Ba5Si2N6 (space group C2/c) | r²SCAN | EFG tensor eigenvalue V$_{zz}$ for Si 3.05 ×10²¹ V/m² | quadrupole asymmetry parameter for silicon 0.53
Sc$_3$Ru$_2$In$_3$ (space group P$\bar{6}$2m) | r²SCAN | EFG tensor eigenvalue V$_{zz}$ for Sc 4.58 ×10²¹ V/m² | quadrupole asymmetry parameter for scandium 0.06 | magnitude of C$_Q$(Sc) 24.4 MHz | max. NQR freq. (Sc) 5.22 MHz | EFG tensor eigenvalue V$_{zz}$ for Ru 6.35 ×10²¹ V/m² | quadrupole asymmetry parameter for ruthenium 0.00
SrGa2Si2 (space group P-3m1) | r²SCAN | EFG tensor eigenvalue V$_{zz}$ for Sr 0.09 ×10²¹ V/m² | quadrupole asymmetry parameter for strontium 0.00 | magnitude of C$_Q$(Sr) 0.636 MHz | max. NQR freq. (Sr) 0.106 MHz | EFG tensor eigenvalue V$_{zz}$ for Ga 4.25 ×10²¹ V/m² | quadrupole asymmetry parameter for gallium 0.00
YIrB (space group P$\bar{6}$m2) | r²SCAN | EFG tensor eigenvalue V$_{zz}$ for Y -7.00 ×10²¹ V/m² | quadrupole asymmetry parameter for yttrium 0.00 | EFG tensor eigenvalue V$_{zz}$ for B 1.35 ×10²¹ V/m² | quadrupole asymmetry parameter for boron 0.00 | magnitude of C$_Q$(B) 1.33 MHz | max. NQR freq. (B) 0.663 MHz
TaPt$_2$ (space group Cmcm) | r²SCAN | EFG tensor eigenvalue V$_{zz}$ for Ta -8.23 ×10²¹ V/m² | quadrupole asymmetry parameter for tantalum 0.00 | magnitude of C$_Q$(Ta) 631 MHz | max. NQR freq. (Ta) 135 MHz
SrMnN3 (space group Cmcm) | r²SCAN | EFG tensor eigenvalue V$_{zz}$ for Sr 3.10 ×10²¹ V/m² | quadrupole asymmetry parameter for strontium 0.21 | magnitude of C$_Q$(Sr) 22.9 MHz | max. NQR freq. (Sr) 3.80 MHz | EFG tensor eigenvalue V$_{zz}$ for Mn -1.96 ×10²¹ V/m² | quadrupole asymmetry parameter for manganese 0.51
Au$_2$ZnIn$_2$ (space group Pmmn) | r²SCAN | EFG tensor eigenvalue V$_{zz}$ for Zn 2.30 ×10²¹ V/m² | quadrupole asymmetry parameter for zinc 0.98 | magnitude of C$_Q$(Zn) 6.78 MHz | max. NQR freq. (Zn) 1.80 MHz
Ag5Cr2Cl12 (space group C2/m) | r2SCAN+U | EFG tensor eigenvalue V$_{zz}$ for Cr -3.53 ×10²¹ V/m² | quadrupole asymmetry parameter for chromium 0.20 | magnitude of C$_Q$(Cr) 12.8 MHz | max. NQR freq. (Cr) 6.44 MHz